DFT results

Formula  Symmetry  System  Theory  BEEF-vdW energy relative to the mixture of competing phases [meV atom⁻¹]
Th2Ni2I  P63/mmc  compare: mixture  BEEF-vdW against the same mixture  70
Sc₂Pt₂In  P4/mbm  compare: mixture  BEEF-vdW against the same mixture  -18
Bi₂HfO₄F₂  I4/mmm  compare: mixture  BEEF-vdW against the same mixture  47
Ta₃Mo₃BP₂  P6̄2m  compare: mixture  BEEF-vdW against the same mixture  -16